| Crystal | Symmetry | Case | Functional | Remark | Result | experiment |
|---|---|---|---|---|---|---|
| Ru4Co2MnNi | Amm2 | - | DFT-PBEsol | - | bulk modulus K 298 GPa | - |
| Zn2InAl3O8 | Cm | - | DFT-PBEsol | doubtful | direction-averaged hole mass mh (harmonic mean) 1.893 m_0 | - |
| Sr8Ir4CoPd3 | R3m | - | DFT-PBEsol | - | heat of formation -0.20 eV per atom | - |
| HgAs2 | Pna21 | - | DFT-HSE06 | - | calculated lowest direct bandgap 0.916 eV | - |
| Na4UO5 | I4/m | - | DFT-PBEsol | - | atomic volume 13.1 A^3/atom | - |
| SrV2O5 | Pmmn | - | MACE-MPA-0 (machine-learned potential) | - | atomic volume 14.4 A^3/atom | - |
| ordered Mg0.25Cd0.25Zn0.5Te | I-4m2 | - | BEEF-vdW | - | DOS near EF (about ±0.2 eV) 0.476 states/eV per atom | - |
| Pd2TeSeO6 | Cm | under uniaxial strain of +1% in the [010] direction | DFT-HSE06 | - | calculated band gap 2.59 eV | - |
| Y6AsP4Bi | C2/m | under uniaxial strain of +1.6% in the [001] direction | LDA (VWN) | - | DOS near EF (about ±0.4 eV) 0.159 states/eV per atom | - |
| 4H-Si | P63/mmc | - | optB88-vdW | - | bulk modulus K 88 GPa | Si (cubic, Fd-3m): bulk modulus 100 GPa |
| CaIn2Sb | P4/mmm | - | r2SCAN+rVV10+SOC | - | atomic volume 26.4 A^3/atom | - |
| CdZn2S2Se | R3m | - | DFT-PBEsol | - | elastic stiffness c33 129.5 GPa; elastic stiffness c44 19.36 GPa; polycrystalline Poisson's ratio ν (Hill average) 0.336; longitudinal acoustic velocity (polycrystalline average) 4.493 km/s; transverse elastic wave velocity in the polycrystal 2.233 km/s; elastic-constant Debye temperature TD 266.4 K | - |
| Mn4Co2PdNi | Amm2 | - | DFT-HSE06 | doubtful: the cells may differ in a second way, such as a distortion that only some of them made, so their differences needn't come from the stated change | magnetic moment per atom 2.37 μB per atom | - |
| C18H12N4 | P-1 | at p = 0.5 GPa | DFT (LDA) | doubtful | direction-averaged hole mass mh (harmonic mean) 0.777 m_0 | - |
| K3SbO4 | P-43n | - | DFT-PBEsol | - | CBM effective mass 0.49 m_0 | - |
| ordered CuS0.5Te0.5 | R3m | at p = 1.5 GPa | DFT-r2SCAN | - | ΔV/V -2.008 % | - |